Simulation summary

formula & space group & case & method & remark & result \\
\hline
orthorhombic HfIrAg & Cmcm, #63 & using the HfIrCu cell parameters & DFT-PBEsol & - & Θ$_{D}$ (elastic) 301.2 K \\
tetragonal Zr$_{2}$Ta$_{2}$FeCo & P42$_{1}$2, #90 & - & MS1 & - & formation energy per atom -0.10 eV per atom \\
monoclinic CaPtP$_{6}$ & C2/m, #12 & - & DFT-PBEsol & - & arithmetic mean of the Voigt and Reuss shear moduli 27.54 GPa; Young's modulus (Voigt–Reuss–Hill average) 69.75 GPa; ν$_{VRH}$ 0.266; isotropic aggregate V$_{P}$ 4.416 km s⁻¹; polycrystalline shear wave velocity 2.492 km s⁻¹; Θ$_{D}$ (elastic) 305.5 K \\
tetragonal ErCoC & P4$_{2}$/mmc, #131 & uniaxial strain ∥ [100]: +1.6%, transverse dimensions constant & DFT-PBEsol & - & DOS near E$_{F}$ (about ±0.2 eV) 1.960 states/eV per atom; degree of spin polarisation around E$_{F}$ -76.81 %; highest spin magnetic moment among all atomic sites 2.667 μ_B; energy relative to the unstrained structure 4.082 meV/atom; uniaxial stress (+ tensile, − compressive) 5.577 GPa \\
tetragonal BaCaBiF & P4/nmm, #129 & - & SOGGA & - & electron effective mass m* 0.71 m0 \\
C7H6N4Se & P-1 & - & r²SCAN+D3(BJ) & doubtful & m$_{h}$* (harmonic average over directions) 2.195 m0 \\
V4CdO10 & Amm2 & - & DFT-PBEsol & - & formation energy per atom -2.17 eV per atom \\
tetragonal Ti$_{3}$Cu$_{4}$ & I4/mmm, #139 & +2.4% isotropic strain within the (001) plane & DFT-PBEsol & - & net spin moment 0.04 Bohr magnetons per atom \\